thermal ALD of TiSi2 on Si-terminated C49-TiSi2(021) (axes a < c < b) from Ti(N(CH3)2)3Cp, then SiH4, then H2, doses: 10 Pa for 2 s then 100 Pa for 10 s then 100 Pa for 10 s, with 5 s purges; a mean-field microkinetic model on rev-vdW-DF2 (worse than guessing on published processes) (remark: this model missed its lab check; the model has no sink for the precursor's carbon, so any that stays limits growth; no growth of TiSi2, with solid Si3N4 favoured; that may be false, as this functional puts deposition too far uphill); net Si growth per cycle (100 °C) 0.00 atoms/nm²; net Ti growth per cycle (100 °C) 0.00 atoms/nm²; net Si growth per cycle (200 °C) 0.00 atoms/nm²; net Ti growth per cycle (200 °C) 0.00 atoms/nm²